Calculated properties

When an H atom (neighbours Ga at 1.55 Å (which has 3 O); nearest O at 2.70 and 2.79 Å) at an O vacancy holding two H (charge 0; as two H on metals; the missing O was bonded to 2 Ga and 1 Zn; nearest metals Ga at 1.9 Å, Zn at 2.1 Å, Ga at 2.2 Å, In at 3.4 Å and Ga at 3.7 Å) in amorphous InGaZnO4 of low density (5.24 g/cm³) is calculated with LAK on r2SCAN geometries (remark: such values missed their lab check, which had only other elements; a learned potential made the glass), the ²H NMR quadrupolar coupling parameter C_Q is 0.078 MHz and the asymmetry parameter of the nuclear quadrupole interaction is 0.02.